First-principles data

## BiO<sub>2</sub> (space group C2/c)
HSE06+D3 results
formation energy: -0.99 eV/atom

## La<sub>3</sub>BeScS<sub>7</sub> (11-20) surface (space group P6<sub>3</sub>)
the study of adsorption in HSE06+D4 (starting from r²SCAN's structures) results
adsorption energy of CO by HSE06+D4: -0.57 eV

## ordered HgTe<sub>0.5</sub>S<sub>0.5</sub> (30-1) surface (space group Cm)
r²SCAN+rVV10 results
surface energy: 0.31 J/m2

## RbPdCd<sub>3</sub> (space group R-3m)
r²SCAN+rVV10 results
density: 6.29 g/cm³
energy above competing phases: 68 meV/atom
cohesive energy: 2.02 eV/atom
states at Fermi level: 0.40 per eV per atom

## Ni<sub>3</sub>(PO<sub>4</sub>)<sub>2</sub> (space group Cmce)
r²SCAN+U results
remark: the magnetic order is undecided
magnetic moment: 0.15 μB/atom

## Zn<sub>2</sub>SiS<sub>4</sub> (space group I-4)
HSE06 results
computed least direct gap: 4.01 eV

## Cu<sub>7</sub>Ge (space group Fm-3m)
PBEsol results
density: 9.16 g/cm³
energy above competing phases: 3 meV/atom
states at Fermi level: 0.26 per eV per atom

## anti-Ruddlesden-Popper Sr<sub>4</sub>Sb<sub>2</sub>O (space group I4/mmm)
r2SCAN results
bulk modulus: 45 GPa

## Lu<sub>4</sub>Ni<sub>2</sub>PbGe<sub>4</sub> (100) surface (space group C2/m), no spin
r2SCAN results
work function: 4.19 eV

## FeCo<sub>2</sub>Sn<sub>4</sub> (space group C2/m)
r²SCANh results
remark: the magnetic order is undecided
magnetic moment: 0.90 μB/atom

## LaSnO (space group P4/nmm)
PBEsol results
volume: 22.6 Å³/atom

## Y<sub>5</sub>BTe<sub>4</sub> (space group I4/m)
r²SCAN+rVV10 results
volume: 27.3 Å³/atom

## pyrite-type NiS2 (space group Pa-3)
r2SCAN results
density: 4.42 g/cm³
energy above competing phases: -52 meV/atom
cohesive energy: 3.95 eV/atom
lab value: density 4.47 g/cm³ (vaesite, from X-ray cell)

## HoTe<sub>3</sub> (space group Cmcm)
r²SCAN+D4 results
exfoliation energy: 19.5 meV/Å²
exfoliation energy without the dispersion term: 6.11 meV/Å²

## Bi<sub>5</sub>Ru<sub>2</sub>O<sub>12</sub> (space group C2/m)
r2SCAN results
shear modulus: 44 GPa
Young's modulus: 118 GPa

## m-HfO<sub>2</sub>, substitutional Y on the Hf site
r²SCAN, against HSE06's band edges results
defect's acceptor level, above the valence-band top: 0.76 eV
defect's deepest level, from the nearer band edge: 0.76 eV

## CoZr15O32 (space group P1), (01-1) surface
r2SCAN results
surface energy: 1.41 J/m2

## MnFe2Co3 (space group P4/mmm)
r2SCAN results
magnetic moment: 2.33 μB/atom

## TiAlGe (131) surface (space group Cmcm)
r2SCAN results
surface energy: 1.38 J/m2

## ordered CuTe<sub>0.75</sub>Se<sub>0.25</sub> (space group Pmm2)
r2SCAN results
formation energy: -0.09 eV/atom

## Nb<sub>6</sub>FeRh (211) surface (space group Pm-3)
r²SCAN+rVV10 results
work function: 4.04 eV

## Ag<sub>2</sub>BeSiSe<sub>4</sub> (space group I-4)
r2SCAN results
magnetic moment: 0.00 μB/atom

## CeCoSb2 (space group P4/nmm)
r²SCAN+rVV10 results
remark: the magnetic order is undecided
largest atomic moment: 1.39 μB
magnetisation: 0.06 T
size of the spin polarisation at Fermi level: 61 %

## SrZrGe<sub>2</sub>O<sub>7</sub> (space group P2<sub>1</sub>/c)
the study of doping limits (r²SCAN, against HSE06's band edges) results
p-type doping limit above the valence-band top: 1.43 eV
n-type doping limit below the conduction-band bottom: 1.21 eV

## Re<sub>5</sub>Co (space group Cmmm)
r2SCAN results
formation energy: 0.10 eV/atom

## Zn<sub>5</sub>Al<sub>2</sub>S<sub>8</sub> (space group C2)
DD-RSH-CAM with spin-orbit coupling results
computed band gap: 4.26 eV

## K<sub>3</sub>Au<sub>5</sub>Pb (011) surface (space group Imma)
r2SCAN results
work function: 2.87 eV

## Lu<sub>2</sub>MgTe<sub>4</sub> (space group Fd-3m)
the study of doping limits (r²SCAN, against HSE06's band edges) results
n-type doping limit below the conduction-band bottom: -0.74 eV
p-type doping limit above the valence-band top: -0.21 eV
lower doping limit: -0.74 eV

## FeCuSn (space group P4/nmm)
r2SCAN results
magnetic moment: 0.00 μB/atom

## Ga<sub>4</sub>SnSb<sub>2</sub>Te (space group I-42m), native Ga interstitial
r²SCAN+rVV10 results
volume that one added Ga atom takes up: 32.9 Å³
change of the cell's net moment with one Ga atom added: 0.00 μB

## BaHgO2 (space group R-3m)
r²SCAN+rVV10 results
formation energy: -1.79 eV/atom

## ordered Zr<sub>0.75</sub>Ti<sub>0.25</sub>N (space group Cmmm)
r2SCAN results
formation energy: -1.90 eV/atom